Computed values

As measured, unstrained Mg3P2 (Ia-3) has a band gap of 1.6 eV (approximate value). With HSE06@PBE, we obtain for Mg₃P₂ [Pn3̄m] (-1.5% biaxial strain parallel to (111)) a computed smallest direct gap of 1.804 eV.

Experimentally, SiC (F-43m) has a smallest direct gap of 6.0 eV (cubic, 300 K). Calculations on β-SiC with LDA yield a computed smallest direct gap of 4.600 eV.